Calculated properties

We ran r²SCAN+rVV10 on PtAlSe4 [P2/m] and found that its states at the Fermi level is 0.17 per eV per atom.

When Ti6Ga5Al [C2/m] is calculated with r2SCAN meta-GGA, the states at the Fermi level is 0.63 per eV per atom.

We ran r2SCAN meta-GGA on hexagonal Bi3Sc5S [P6_3/mcm] and found that its states at the Fermi level is 0.67 per eV per atom.

We ran r2SCAN meta-GGA on tetragonal LiSi [I4_1/a] and found that its states at the Fermi level is 0.008 per eV per atom.

When tetragonal Fe3MnSi8 [P4/mmm] is calculated with r2SCAN meta-GGA, the states at the Fermi level is 0.33 per eV per atom.

We ran r2SCAN meta-GGA on LaMg2Rh2 [P4/mbm] and found that its states at the Fermi level is 0.30 per eV per atom.

We ran r2SCAN meta-GGA on tetragonal Ru3Nb2Mg [P4/mmm] and found that its states at the Fermi level is 0.26 per eV per atom.

When orthorhombic Zn3Pt2RhZr2Y [Amm2] is calculated with r2SCAN meta-GGA, the states at the Fermi level is 0.75 per eV per atom.

We ran r2SCAN meta-GGA on antiperovskite AlCe3C and found that its states at the Fermi level is 0.82 per eV per atom.

When Hf11Ga10 [I4/mmm] is calculated with r2SCAN meta-GGA, the states at the Fermi level is 0.46 per eV per atom.

When CoThI [P-3m1] is calculated with r²SCAN+rVV10, the states at the Fermi level is 0.24 per eV per atom.

When orthorhombic AlCoY [Pnma] is calculated with r2SCAN meta-GGA, the states at the Fermi level is 0.69 per eV per atom.

When monoclinic SnZn2Sb3 [Cc] is calculated with r²SCAN+rVV10, the states at the Fermi level is 0.39 per eV per atom.

When tetragonal Pt4PdSr2Sb3 [P-4m2] is calculated with r2SCAN meta-GGA, the states at the Fermi level is 0.50 per eV per atom.

When HfCr2 [Cmcm] is calculated with r2SCAN meta-GGA, the states at the Fermi level is 0.62 per eV per atom.

When orthorhombic Ga8Cu3La3 [Immm] is calculated with r2SCAN meta-GGA, the states at the Fermi level is 0.21 per eV per atom.

When monoclinic Sn2PdTi8 [C2/m] is calculated with r2SCAN meta-GGA, the states at the Fermi level is 0.86 per eV per atom.

When La3AgIn3Ge2 [P-62m] is calculated with r2SCAN meta-GGA, the states at the Fermi level is 0.56 per eV per atom.

We ran r2SCAN meta-GGA on HfPdCuZn [F-43m] and found that its states at the Fermi level is 0.56 per eV per atom.

We ran r2SCAN meta-GGA on orthorhombic GaZnCa [Pnma] and found that its states at the Fermi level is 0.45 per eV per atom.

We ran r2SCAN meta-GGA on Hf2GeSi [Amm2] and found that its states at the Fermi level is 0.22 per eV per atom.

When cubic GaMgSrBa [F-43m] is calculated with r2SCAN meta-GGA, the states at the Fermi level is 0.96 per eV per atom.

When hexagonal CsC6 [P6_3/mmc] is calculated with r2SCAN meta-GGA, the states at the Fermi level is 0.22 per eV per atom.

We ran r2SCAN meta-GGA on orthorhombic Ga9Pt2Tb3 [Immm] and found that its states at the Fermi level is 0.28 per eV per atom.